Simulation summary

## an isolated pair of neutral Be and Rb atoms, lowest electronic state found, relative to the separate atoms
scalar-relativistic r²SCAN results
remark: not checked against measurements
pair interaction energy at an interatomic distance of 0.1 Å: 10254.6 eV
pair interaction energy at an interatomic distance of 0.125 Å: 7095.8 eV
pair interaction energy at an interatomic distance of 0.15 Å: 5128.5 eV
pair interaction energy at an interatomic distance of 0.2 Å: 2951.6 eV
pair interaction energy at an interatomic distance of 0.25 Å: 1887.3 eV
pair interaction energy at an interatomic distance of 0.3 Å: 1302.6 eV

## Si (Fd-3m) doped with 1.85 at.% substitutional As (9.2×10²⁰ cm⁻³), periodic array of neutral dopants, at the undoped r2SCAN lattice
r²SCAN results
average linear lattice strain if the cell were allowed to relax: 0.003 %
(Δa/a)/N_dopant: 0.03 Å³

## substitutional hydrogen on an oxygen site, H_O, in amorphous indium gallium zinc oxide (In:Ga:Zn = 3:1:2), charge +1, with H bonded to Ga at 1.59 Å, In at 2.03 Å, and 2.55 Å from the nearest O
r²SCAN results
remark: a learned potential made the glass; this method's wavenumbers just missed their lab check
largest harmonic wavenumber of the hydrogen vibrations: 1808 cm⁻¹
net charge on H by Bader partitioning: -0.42 e

## NiSi(010) (clean surface, Pnma indexing, b = shortest axis), Cl atom (bonded to B, and to Si of the surface) of intact adsorbed BCl3, coverage 0.89 per nm²
RPBE ΔSCF on r²SCAN+rVV10 geometries results
remark: not checked against measurements; the thin slab distorts; the surface is metastable, as it has a lower form; at best metastable, as a reacted form is lower
Cl 2p3/2 core-level shift (CLS) from Cl bound to B in gas-phase BCl₃ after conversion to the vacuum scale by adding the adsorbate-free surface's work function: -2.81 eV

## gaseous LaI2⁻, singlet, anion of: lanthanum diiodide
PBE0-D3(BJ)//ωB97X-D3(BJ) results
triplet energy relative to the singlet (without ZPE): 0.10 eV

## a-InGaZnO₄, Zn atom (bonded to 3 O and 1 H; to 4 O without the defect; 1.69 Å from the defect) at interstitial H (charge -1; as H on metal; nearest metals Zn at 1.7 Å, Zn at 1.7 Å, Ga at 2.8 Å, Zn at 3.4 Å and Ga at 3.5 Å)
HSE06 on r²SCAN geometries results
remark: such values missed their lab check; a learned potential made the glass; usually not the lowest form at this charge; includes a lasting rearrangement of the glass; the sign means little, as η is near 1
⁶⁷Zn C_Q: -21.8 MHz

## hydrolytic Si–N scission mediated by aqueous H₂SO₄ in a Si(NH₂)₃-NH₂ cluster representing silicon nitride, 3 further explicit waters, etchant at 1 mol/L, its parts already together, associative path
ωB97M-V/SMD//B3LYP-D4 results
remark: this method missed its lab check
free energy of the Si–N bond-breaking transition state TS4 relative to the isolated reactants at 25 °C: -76.1 kJ/mol
ΔG_PC relative to isolated reactants (T = 25 °C): -180.8 kJ/mol

## near-interface regular In–O bond, a-HfO₂ on a-InGaZn₄O₇, 0.7 Å into the amorphous InGaZn4O7 from interface 2, total charge 0, reaction: In-O + H2 → In-H + H-O
r²SCAN+rVV10 results
remark: one path at one site in one model; not checked against measurements
energy of the initial state with respect to the neutral site plus free H₂: -0.02 eV
E_TS − E(site⁰) − E(H₂, gas): 1.43 eV
E_FS − E(site⁰) − E(H₂, gas): 0.14 eV

## clean monoclinic HfO₂(-111) surface, Cl atom (in Cl2Hf; bonded to Hf, and to Hf of the surface) of the adsorbed product of the step HfCl3* → HfCl2* + Cl* (earlier: HfCl4 dissociates at its bond to Cl), coverage 0.76 per nm²
r²SCAN ΔSCF on r²SCAN+rVV10 geometries results
remark: its lab check passed, but had no case like this; the product may have lower forms
Cl 2p3/2 core-electron binding energy (CEBE) from the adsorbate-free substrate's vacuum level on a scale anchored to one measured line: 203.76 eV

## gas-phase dissociative electron attachment e⁻ + B(vinyl)3 → B(vinyl)2⁻ + C2H3
CCSD(T)//ωB97X-D3(BJ) results
remark: not checked against measurements
thermochemical threshold at 0 K: 4.20 eV

## amorphous TiO₂ with 4.1 OH/nm², bis(ethylcyclopentadienyl)ruthenium adsorbed on a full inhibitor layer of bis(dimethylamino)dimethylsilane (bound by SiMe2(NMe2)2 + H* → SiC4H12N* + C2H7N; 2.0 per nm²), less one molecule per cell,, 1.46 nm² cell
HSE06-D3(BJ)//r²SCAN+rVV10 results
remark: not checked against measurements; one patch of a glass that a learned potential made
molecular ΔE_ads (negative for binding): -1.16 eV

## the gas-phase dissociative ionization e⁻ + HfF → Hf⁺ + F + 2 e⁻
PBE0-D3(BJ)//ωB97X-D3(BJ) results
remark: not checked against measurements; includes a large, rough spin-orbit shift; an atom's spin-orbit lowering may be too small
thermochemical threshold at 0 K: 13.32 eV